DFT results

water attack on the SiN_x model cluster Si(NH2)2F-NH2 in the aqueous phase with rupture of the Si–N bond, 3 additional explicit water molecules, pure water, associative mechanism; LC-ωPBE-D3(BJ)/SMD//B3LYP-D4 (remark: this method missed its lab check); free energy of the pre-reaction complex with respect to the isolated reactants at 25 °C: 16.5 kJ/mol; Gibbs free energy of the first transition state (Si-O bond formation) relative to the separated reactants at 25 °C: 45.0 kJ/mol; ΔG for forming the first intermediate, an adduct, from the separate reactants at 25 °C: 42.7 kJ/mol; free energy of the second transition state (3 hydrogen transfers) with respect to the isolated reactants at 25 °C: 60.6 kJ/mol; relative Gibbs energy of the adduct INT2 (25 °C, separated reactants as zero): -28.2 kJ/mol; free energy at 25 °C of the third activated complex (cleavage of the Si-N bond) with the separated reactants taken as zero: 2.3 kJ/mol
aqueous cleavage of the Si-H bond of Si(OSiH3)(SiH3)2-H (a cluster model of silicon's native oxide) by water, 3 additional explicit water molecules, pure water, associative mechanism; ωB97M-V/C-PCM//B3LYP-D4 (remark: this method missed its lab check); free energy of the pre-reaction complex with respect to the isolated reactants at 25 °C: 29.2 kJ/mol; ΔG(INT) vs. separated reactants (adduct, 25 °C): 102.6 kJ/mol; G(TS2) − G(separated reactants) for the Si–H bond-breaking and H-transfer step at 25 °C: 102.1 kJ/mol; product-complex free energy at 25 °C, referenced to the free reactants: -57.5 kJ/mol
reaction GeHF2-GeH3 + HF2⁻ (Ge-Ge cleavage, aqueous, Ge cluster model), plus 3 explicit H2O, etchant conc. 1 M, proceeding associatively; r²SCAN-D4/SMD//B3LYP-D4 (remark: this method missed its lab check); free energy of the pre-reaction complex with respect to the isolated reactants at 25 °C: 19.7 kJ/mol; ΔG for forming the first intermediate, an adduct, from the separate reactants at 25 °C: 5.2 kJ/mol; relative Gibbs energy of the adduct INT2 (25 °C, separated reactants as zero): 46.2 kJ/mol; Gibbs energy of the third transition state relative to the separated reactants (Ge-Ge breaks, 25 °C): 115.0 kJ/mol; INT3 free energy at 25 °C referenced to infinitely separated reactants (after bond scission, with a new group on the reaction center): 92.9 kJ/mol; ΔG(TS4) vs. separated reactants (2 H transfers, 25 °C): 97.0 kJ/mol
the aqueous cleavage of the Si-Ge bond of SiH(SiH3)2-GeH3 (a cluster model of SiGe) by F⁻, 3 further explicit waters, etchant at 1 mol/L, associative path; ωB97M-V/SMD//B3LYP-D4 (remark: this method missed its lab check); free energy of the pre-reaction complex with respect to the isolated reactants at 25 °C: 33.5 kJ/mol; Gibbs free energy of the first transition state (Si-F bond formation) relative to the separated reactants at 25 °C: 55.3 kJ/mol; ΔG for forming the first intermediate, an adduct, from the separate reactants at 25 °C: 49.9 kJ/mol; ΔG(IM2) relative to isolated reactants (bond cleaved, new group on central atom, T = 25 °C): 77.0 kJ/mol; Gibbs free energy change from the separate reactants to transition state 3 (forming the Si–O bond and transferring H) at 25 °C: 93.1 kJ/mol; product-complex free energy at 25 °C, referenced to the free reactants: -4.8 kJ/mol
aqueous cleavage of the Zn-O bond of Zn(OH)(H2O)2-OIn(OH)2(H2O) (a cluster model of an oxide of In, Ga, Zn or Sn, such as IGZO or ITO) by acid hydrolysis with H3O⁺, hydrolytic pathway, 1 M etchant, 3 added explicit waters; PBE0-D3(BJ)/SMD//B3LYP-D4 (remark: this method missed its lab check; includes the metal's uptake of water; the metal may hold too few waters; forms with a further bridge, which can be much lower, were left out); free energy of the pre-reaction complex with respect to the isolated reactants at 25 °C: -47.8 kJ/mol; ΔG‡ (Zn–O cleavage, 25 °C, vs. separated reactants): -21.0 kJ/mol; product-complex free energy at 25 °C, referenced to the free reactants: -38.6 kJ/mol
Si-O bond breaking by H2O, with assistance from H2SO4, in the water-solvated SiF3-OSi(OH)3 cluster model of SiO2, explicit solvation by 3 extra waters, 1 molar etchant in preassociated form, associative channel; LC-ωPBE-D3(BJ)/SMD//B3LYP-D4 (remark: this method missed its lab check); free energy of the pre-reaction complex with respect to the isolated reactants at 25 °C: 15.4 kJ/mol; ΔG for forming the first intermediate, an adduct, from the separate reactants at 25 °C: 22.8 kJ/mol; free energy of the second transition state (2 hydrogen transfers) with respect to the isolated reactants at 25 °C: 47.1 kJ/mol; relative Gibbs energy of the adduct INT2 (25 °C, separated reactants as zero): 29.4 kJ/mol; TS3 free energy referenced to the free reactants (H transfer, 25 °C): 39.3 kJ/mol; Gibbs energy ΔG at 25 °C of the third intermediate (an adduct) referenced to infinitely separated reactants: 33.4 kJ/mol
the aqueous oxidation of the Si-Si bond of Si(OSiH3)3-SiH3 (a cluster model of silicon under its native oxide) by HO2⁻, 3 further explicit waters, etchant at 1 mol/L, multistep oxidation; PBE0-D3(BJ)/SMD//B3LYP-D4 (remark: this method missed its lab check); free energy of the pre-reaction complex with respect to the isolated reactants at 25 °C: 31.2 kJ/mol; ΔG(INT) vs. separated reactants (adduct, 25 °C): 7.1 kJ/mol; Gibbs energy at 25 °C of the second activated complex (formation of Si–O, scission of Si–Si and O–O, transfer of hydrogen) taking the separated reactants as zero: 23.3 kJ/mol; product-complex free energy at 25 °C, referenced to the free reactants: -528.8 kJ/mol
the aqueous cleavage of the Si-Si bond of SiF2-Si on an edge of a ten-atom cage cut from silicon and capped with H, as on a (100) face (a cluster model of silicon) by OH⁻, 3 further explicit waters, etchant at 1 mol/L, associative path; ωB97M-V/C-PCM//B3LYP-D4 (remark: this method missed its lab check); free energy of the pre-reaction complex with respect to the isolated reactants at 25 °C: 43.6 kJ/mol; ΔG for forming the first intermediate, an adduct, from the separate reactants at 25 °C: -55.5 kJ/mol; ΔG(IM2) relative to isolated reactants (bond cleaved, new group on central atom, T = 25 °C): -51.0 kJ/mol; TS3 free energy referenced to the free reactants (H transfer, 25 °C): -39.9 kJ/mol; product-complex free energy at 25 °C, referenced to the free reactants: -159.7 kJ/mol
cleavage of the Si–H bond in Si(SiH3)F2-H (Si cluster model) by aqueous OH⁻, plus 3 explicit H2O, etchant conc. 1 M, proceeding associatively; r²SCAN-D4/SMD//B3LYP-D4 (remark: this method missed its lab check); free energy of the pre-reaction complex with respect to the isolated reactants at 25 °C: 32.3 kJ/mol; ΔG(INT) vs. separated reactants (adduct, 25 °C): -53.0 kJ/mol; relative Gibbs free energy of transition state 2 at 25 °C (Si–H bond cleavage plus 3 H transfers, separated reactants = 0): -2.8 kJ/mol; product-complex free energy at 25 °C, referenced to the free reactants: -144.7 kJ/mol
the aqueous cleavage of the Al-As bond of AlCl2(H2O)-AsH2 (a cluster model of AlAs) by acid hydrolysis with H3O⁺, 3 further explicit waters, etchant at 1 mol/L, hydrolysis; ωB97M-V/C-PCM//B3LYP-D4 (remark: this method missed its lab check; includes the metal's uptake of water; the metal may hold too few waters); free energy of the pre-reaction complex with respect to the isolated reactants at 25 °C: 34.0 kJ/mol; G(TS1) − G(separated reactants) for H transfer at 25 °C: 49.8 kJ/mol; Gibbs energy of the reaction intermediate referenced to the infinitely separated reactants (bond still intact, nothing newly coordinated to the metal except water, 25 °C): -63.7 kJ/mol; product-complex free energy at 25 °C, referenced to the free reactants: -71.1 kJ/mol
breaking of the Si-N bond by HF2⁻(aq) in SiN_x modeled as the cluster Si(NH2)2F-NHSiH3, plus 6 explicit H2O, etchant conc. 1 M, proceeding associatively; ωB97M-V/SMD//B3LYP-D4 (remark: this method missed its lab check); free energy of the pre-reaction complex with respect to the isolated reactants at 25 °C: 28.7 kJ/mol; Gibbs free energy of the first transition state (Si-F bond formation) relative to the separated reactants at 25 °C: 40.3 kJ/mol; ΔG for forming the first intermediate, an adduct, from the separate reactants at 25 °C: -29.4 kJ/mol; relative Gibbs energy of the adduct INT2 (25 °C, separated reactants as zero): 18.1 kJ/mol; TS3 free energy referenced to the free reactants (H transfer, 25 °C): 28.2 kJ/mol; Gibbs energy ΔG at 25 °C of the third intermediate (an adduct) referenced to infinitely separated reactants: 0.9 kJ/mol
aqueous oxidation of the Si-Si bond of SiH(OH)-SiH2 in the ring SiH(OH)(SiH2)4 (a cluster model of amorphous silicon) by HO2⁻, multistep oxidation in 1 M etchant with 3 extra explicit solvent waters; PBE0-D3(BJ)/SMD//B3LYP-D4 (remark: this method missed its lab check); free energy of the pre-reaction complex with respect to the isolated reactants at 25 °C: -16.5 kJ/mol; Gibbs free energy of the first transition state (Si-O bond formation) relative to the separated reactants at 25 °C: 17.2 kJ/mol; ΔG(INT) vs. separated reactants (adduct, 25 °C): -3.5 kJ/mol; Gibbs energy at 25 °C of the second activated complex (formation of Si–O, scission of Si–Si and O–O, transfer of hydrogen) taking the separated reactants as zero: 0.8 kJ/mol; product-complex free energy at 25 °C, referenced to the free reactants: -514.4 kJ/mol